Simulation summary

crystal  space group  system  functional  remark  result
Al  Fm-3m  Mg_Al-O_i pair, 108-site supercell, 3.34 Å apart, sharing 2 host neighbours, O beside 4 Al  r2SCAN meta-GGA  -  d_min(O-Al) 1.87 Å
Al3Sc  Pm-3m  O migration by the interstitial mechanism, at the highest saddle for diffusion in three dimensions, O next to 3 Al and 2 Sc  r2SCAN meta-GGA  -  d_min(O-Al) 1.82 Å; d_min(O-Sc) 2.19 Å; separation of the oxygen atom from the closest ideal O-neighboring aluminum lattice site 1.63 Å; O hop length 1.03 Å
O interstitial at the (101)[010] symmetric tilt GB of θ-CuAl2  -  4.34 solute atoms per nm²  r2SCAN meta-GGA  a lower structure of the clean boundary exists  closest O-Al approach 1.81 Å; solute-induced expansion normal to the boundary (relative to the clean boundary) 0.02 Å
O interstitial at the asymmetric Σ75 (3 -4 0)/(2 -11 10) GB (θ = 52.2°) in CsCl-structured NiAl  -  site ranked 100 of 141 from the most stable by a learned potential, 0.81 solute atoms per nm²  r2SCAN meta-GGA  may depend on the cell's size  closest O-Al approach 1.77 Å; oxygen solute atomic volume from Voronoi tessellation 8.6 Å3
Al3Ru2  I4/mmm  bound O–vacancy pair, with the vacancy on the Al site,, the lowest of the inequivalent Al sites, O next to 4 Al and 1 Ru, one Ru atom moved from its own site to a site of Al  r2SCAN meta-GGA  -  d_min(O-Al) 1.80 Å; d_min(O-Ru) 2.26 Å; O–vacancy distance (vacancy on the nearest ideal Ru site) 1.34 Å
Al3Ni2  P-3m1  bound O–vacancy pair, with the vacancy on the Al site,, the lowest of the inequivalent Al sites, O next to 3 Al, one Ni atom moved from its own site to a site of Al  r2SCAN meta-GGA  -  d_min(O-Al) 1.77 Å; O–vacancy distance (vacancy on the nearest ideal Ni site) 1.17 Å